low-density amorphous InGaZnO4 (5.24 g/cm³), 14 O atoms (those within 4 Å of the defect) at an O vacancy holding two H (charge 0; as two H on metals; the missing O was bonded to 2 Ga and 1 Zn; nearest metals Ga at 1.7 Å, Ga at 1.9 Å, Zn at 3.4 Å, In at 3.9 Å and Ga at 4.1 Å)
functional: r²SCAN
remark: not checked against measurements; a learned potential made the glass
average initial-state O 1s BE shift vs. the same atoms in the defect-free cell: 0.06 eV

amorphous phase of In-Ga-Zn-O with 3:1:1 cation stoichiometry, 11 non-hydroxyl O atoms (those within 4 Å of the defect) at interstitial H (charge -1; as a hydroxyl; nearest metals In at 2.7 Å, In at 2.8 Å, In at 2.9 Å, Ga at 2.9 Å and Zn at 3.1 Å)
functional: r²SCAN
remark: not checked against measurements; a learned potential made the glass; it may ionize in a larger cell; metals trap two of the electrons, and in HSE06 such forms are almost never as stable as charge +1; includes a lasting rearrangement of the glass; without the cell's charged background, about 0.2 eV higher per unit of positive charge
average initial-state O 1s BE shift vs. the same atoms in the defect-free cell: 0.08 eV

HfO2/GaAs(110), model's 15 O atoms bonded to four Hf in the amorphous HfO2 in a stack
functional: PBEsol on HSE06 geometries
remark: atoms' shifts narrowly missed their lab check; one small model of the interface
avg. initial-state O 1s CLS vs. mean BE in the a-HfO2 interior: 0.19 eV
min. initial-state O 1s CLS (vs. a-HfO2 interior average): -0.32 eV
highest initial-state O 1s binding energy shift with respect to the average inside the a-HfO2: 0.49 eV

amorphous phase of In-Ga-Zn-O with 2:3:1 cation stoichiometry, 13 O atoms (those within 4 Å of the defect) at interstitial H (charge -1; as H on metal; nearest metals Ga at 1.6 Å, In at 2.2 Å, Ga at 3.0 Å, Zn at 3.0 Å and Ga at 3.3 Å)
functional: r²SCAN
remark: not checked against measurements; a learned potential made the glass; usually not the lowest form at this charge; includes a lasting rearrangement of the glass; without the cell's charged background, about 0.2 eV higher per unit of positive charge
average initial-state O 1s BE shift vs. the same atoms in the defect-free cell: -0.07 eV